O₈S₆Si₄W₃ (P1̄, no. 2) | r2SCAN+rVV10 | density ρ: 4.91 g/cm^3 | ΔE vs. competing phases: 39 meV atom⁻¹ | E_coh: 6.18 eV per atom
CsFe2As2 (I4/mmm) | r²SCAN | largest atomic magnetic moment: 2.97 μ_B | net magnetization: 0.00 T | energy change from FM to the most stable non-FM ordering: -417 meV per magnetic atom
PSiTcW (Pmm2, no. 25), spin-orbit: if heavy | the Boltzmann equation for a metal (on r2SCAN's electron-phonon coupling, with PBEsol's spin-orbit correction) | phonon-limited electrical resistivity at 300 K (r2SCAN, including any spin-orbit correction): 21.87 μΩ-cm | lowest principal value of ρ_e-ph at 300 K from r2SCAN with any correction for spin-orbit interaction: 18.97 μΩ-cm | r2SCAN electrical resistivity anisotropy ratio (max/min, including any SOC correction): 1.48 | electron λ_mfp (300 K, r2SCAN, any SOC correction applied): 6.7 nm | electron transport relaxation time τ_tr at 300 K (Drude model, r2SCAN, incl. any SOC correction): 10.3 fs | line resistivity at 8 nm linewidth and 300 K (square cross-section): 31.6 μΩ-cm
yttrium tetraboride (P4/mbm, no. 127) | r²SCAN | square root of the Fermi-surface average of v_F²: 6.63 10⁵ m/s | plasma energy along the a direction: 2.92 eV | plasma frequency ω_p along b: 2.92 eV | plasma frequency for light polarized along c: 4.04 eV
Cu₂Se₃Si (Imm2, no. 44) | r2SCAN+rVV10 | density ρ: 5.31 g/cm^3 | ΔE vs. competing phases: 25 meV atom⁻¹ | E_coh: 3.87 eV per atom | total density of states (TDOS) at E_F: 0.05 per eV per atom [lab value: Cu2Se3Si (β, monoclinic, Cc): density = 5.237 g/cm³ (X-ray density)]
O₇Si₂Ti₂ (C2/m, no. 12) | Meep, on r2SCAN+U with the gap of HSE06 | extinction ratio of the wire grid at 248 nm: 1.3 dB | WGP transmittance at 248 nm: 94 %
VRhGe (F-43m), temperature: 300, grain: 20 | r2SCAN+rVV10 | lattice thermal conductivity κ_L in the c direction at 300 K from the phonon BTE with the r2SCAN functional: 29.79 W/(m·K)
AgAs₂Se₆TlZn₂ (I222, no. 23), temperature: 300 | Boltzmann equation in PET-MAD, on a structure that the potential relaxed and DFT didn't | average lattice thermal conductivity at 300 K from the Boltzmann transport equation with a machine-learned potential: 0.43 W/(m·K) | MLIP-BTE lattice thermal conductivity κ_L in the best-conducting direction at 300 K: 0.46 W/(m·K) | lattice thermal conductivity along the least conductive direction at 300 K (BTE, machine-learned potential): 0.38 W/(m·K) | lattice thermal conductivity anisotropy ratio κ_max/κ_min at 300 K (BTE, machine-learned potential): 1.21 | mean lattice contribution to the thermal conductivity at 300 K with all elements monoisotopic (Boltzmann equation, machine-learnt potential): 0.43 W/(m·K) | mean ratio of phonon linewidth to phonon frequency at 300 K from the Boltzmann equation with MLIP force constants: 3.55 %
Ni₂O₉Zn₅ (I4₁/acd, no. 142), (100) surface plane, ISPIN = 1 | r2SCAN+U | surface energy: 0.99 J m⁻²
AgBBe₂Te₄ (I4̄2m, no. 121) | HSE | calculated electronic band gap: 2.15 eV
magnesium aluminum oxide (P4₁22, no. 91) | r²SCAN | net magnetic moment μ: 0.00 Bohr magnetons per atom
Mg2GaSbN4 (Pc), temperature: 300 | r²SCAN | lattice thermal conductivity κ_L in the c direction at 300 K from the phonon BTE with the r2SCAN functional: 51.04 W/(m·K)